Simulation summary

## Cs$_3$CeBr$_6$ (Fm-3m, No. 225), at 1.5 GPa
DFT-r2SCAN results
highest spin magnetic moment among all atomic sites: 0.995 μB

## BaSrMn2O6 (P-6m2)
LDA+U results
remark: not the ground state
highest spin magnetic moment among all atomic sites: 3.000 μB

## Co$_5$SiC$_2$ (I4/mcm, No. 140)
DFT-PBE results
highest spin magnetic moment among all atomic sites: 0.160 μB

## manganese chromite (F-43m, No. 216), -1% biaxial strain in the (001) plane
DFT-r2SCAN results
highest spin magnetic moment among all atomic sites: 3.923 μB

## LaCrTeO$_6$ (P-31c, No. 163), +2.25% uniaxial strain along [11-20]
DFT-HSE06 results
highest spin magnetic moment among all atomic sites: 2.853 μB

## BaIn2V4O12 (I-4)
DFT-r2SCAN results
highest spin magnetic moment among all atomic sites: 0.000 μB

## CoNiO2 (P2/m), +2.4% biaxial strain in the (001) plane
DFT-r2SCAN results
highest spin magnetic moment among all atomic sites: 2.552 μB

## sodium ferrite (C2/m, No. 12)
DFT-PBE results
highest spin magnetic moment among all atomic sites: 3.799 μB
measured: NaFeO2 (β, Pna21): ordered moment = 4.2 μB (for Fe, 290 K)

## CaMnSb2 (I4/mmm), at 8 GPa
DFT-PBEsol results
highest spin magnetic moment among all atomic sites: 3.159 μB

## NaCrO2 (C2/m), -1.5% biaxial strain in the (001) plane
DFT (LDA) results
highest spin magnetic moment among all atomic sites: 2.845 μB

## Co3VAlO6 (Cm)
PBE+U results
highest spin magnetic moment among all atomic sites: 2.650 μB

## Rb$_2$Fe$_3$O$_4$ (C2/c, No. 15)
DFT-r2SCAN results
highest spin magnetic moment among all atomic sites: 3.520 μB